According to DFT-r2SCAN, a neutral Co vacancy in shandite Co3Sn2Se2 (R-3m) (28-atom cell) (remark: doubtful) has a net spin moment of the cell of 13.31 μB.

At the PET-MAD-S 1.6+D3(BJ) (machine-learned potential) level, the (100) surface of Cd2 S2 Te1 Zn1 (No. 44) (8.3 Å thick film) shows a surface energy of 0.45 J/m².

According to MS-B86bl, a P atom occupying an O lattice site (PO) in Cu1 O1 (No. 131) (5% P doping) has a density of states within about 0.4 eV of the Fermi level of 0.504 states/eV per atom.

According to PET-OMat-S (machine-learned potential), Sb4 Sc5 Se1 (No. 71) has a formation energy of -1.06 eV per atom.

According to r²SCAN+rVV10, neutral Te on the Cd site (TeCd) (next to 4 S) in Cd3 S2 Te2 Zn1 (No. 25) (pure-element reservoirs, 32-atom supercell) has a formation energy of 3.50 eV.

At the DFT-r2SCAN level, Cu2AgTaSSe3 (Cm) shows a bulk modulus of 33 GPa.

At the DFT-PBEsol level, a Mn atom occupying a Cu lattice site (MnCu) in Cu1 Na5 O2 S1 (No. 123) (substitution level 1/4) shows a net spin moment of the cell of 4 μB and a largest spin moment on one atom of 3.730 μB.

According to DFT-HSE06, neutral Co on the P site (CoP) in Co1 P1 Ta4 (No. 97) (24-atom host supercell) has a density of states within about 0.4 eV of the Fermi level of 0.486 states/eV per atom.

According to DFT-HSE06, the (010) surface of WMoGeSi3 (Cmcm) (4.0 Å film) has a density of states within about 0.2 eV of the Fermi level of 0.663 states/eV per atom.

At the DFT-PBEsol level, substitutional Pt (PtIr) in fcc Ir (substitution level 1/27) shows a density of states within about 0.4 eV of the Fermi level of 0.946 states/eV per atom.

According to DFT-r2SCAN, a C atom occupying an O lattice site (CO) (site 3 of 4) in monoclinic LaTaO₄ (No. 14) (3.12% C doping) has a net spin moment of the cell of 2 μB and a largest spin moment on one atom of 1.080 μB.

At the DFT-r2SCAN level, the (001) surface of Ca2 Cd1 O3 (No. 71) (15.0 Å thick film) shows an electron affinity of 1.59 eV.